Calculated properties

Calculations on monoclinic Be₃BrF₅ in #5 with r2SCAN yield a magnetization M of 0.00 μB per atom.

Calculations on orthorhombic CaMg₉O₁₀ in #47 with r2SCAN yield a magnetization M of 0.00 μB per atom.

With r2SCAN+rVV10, we obtain for brezinaite (Cr₃S₄) a magnetization M of 0.57 μB per atom.

With r2SCAN, we obtain for ThRh3B in Pm-3m a magnetization M of 0.00 μB per atom.

Calculations on hexagonal Pb₅Ge₃O₁₁ in #174 with r2SCAN yield a magnetization M of 0.00 μB per atom.

With r2SCAN, we obtain for tetragonal LuNiC₂ in #129 a magnetization M of 0.00 μB per atom.

With r2SCAN+U, we obtain for triclinic Li₁₁Co₇Mn₂O₂₀ in #2 a magnetization M of 0.00 μB per atom.

Calculations on monoclinic MgCrF₄ in #9 with r2SCAN+U yield a magnetization M of 0.00 μB per atom.

With PBEsol, we obtain for hexagonal RbSnF₃ in #186 a magnetization M of 0.00 μB per atom.

Calculations on rhombohedral CsKCo₂O₅ in #166 with r2SCAN yield a magnetization M of 0.00 μB per atom.

With r2SCAN+rVV10, we obtain for tetragonal RbInSe₂ in #119 a magnetization M of 0.00 μB per atom.

Calculations on orthorhombic LiGa₂F₇ in #21 with r2SCAN yield a magnetization M of 0.00 μB per atom.

Calculations on monoclinic KAgBr₄ in #14 with r2SCAN+rVV10 yield a magnetization M of 0.00 μB per atom.

With r2SCAN+rVV10, we obtain for orthorhombic LiInSe₂ in #72 a magnetization M of 0.00 μB per atom.

Calculations on cubic Bi₃Pt₃O₁₁ in #201 with r2SCAN yield a magnetization M of 0.00 μB per atom.

Calculations on trigonal Zn₇(ClO₄)(NO₃)₁₃ in #143 with r2SCAN+rVV10 yield a magnetization M of 0.00 μB per atom.